Calculated properties

According to r²SCAN+SOC, the (010) surface of Hf2IrPd (space group Cmcm) (9.6 Å film) has an electron work function of 3.78 eV.
At the HSE level, a CrPtNi₃(010) slab (space group C2/m) (3.6-Å-thick slab) shows an electron work function of 4.97 eV.
At the r²SCAN level, a Ta₂Co₃Au₂(0001) slab (space group R3̄m) (6.6-Å-thick slab) shows an electron work function of 4.79 eV.
According to r²SCAN+rVV10, a 2D sheet of CrMnSe₄ (space group P2/m) (1 monolayer) has an electron work function of 5.86 eV.
According to GGA-PBEsol, a HfNiAl(101̄0) slab (space group P6̄2m) (5.9-Å-thick slab) has an electron work function of 3.97 eV.
According to GGA-PBEsol, a CeAl(110) slab (space group Cmcm) (14.4-Å-thick slab) has an electron work function of 2.98 eV.
At the HSE level, a TiNb₃C₂P₂(112̄0) slab (space group P3m1) (8.1-Å-thick slab) shows an electron work function of 4.02 eV.
At the HSE level, a V₄Cr₃(010) slab (space group Cm) (4.3-Å-thick slab) shows an electron work function of 3.57 eV.